Calculations on a defect pair of a Cl atom occupying a C lattice site and a Ti atom occupying a Si lattice site (Cl_C–Ti_Si) in 4H-CSi (space group P63mc) (4H polytype, charge +1, spin 1, on the quasi-cubic site of C and the quasi-cubic site of Si, about Cs symmetry, nucleus: Ti with 4 C at 1.96 to 2.38 Å, 1 Cl at 2.41 Å and 1 Si at 2.63 Å, part of the defect and with the most spin) with DD-PBE0 on HSE06 geometries (remark: the ground state is unsure) yield a net spin on the atom (in its Voronoi cell) of 0.717 electrons.
With DD-PBE0 on HSE06 geometries, we obtain for S on O's site next to interstitial F in monoclinic HfO2 (space group P21/c) (charge 0, spin 1/2, on the O site with 3 Hf at a mean 2.08 Å, about C1 symmetry, nucleus: Hf with 7 O at 2.10 to 2.25 Å and 1 S at 2.55 Å, 2.55 Å from the atom with the most spin) (remark: this charge is never the stable one) a net spin on the atom (in its Voronoi cell) of -0.002 electrons.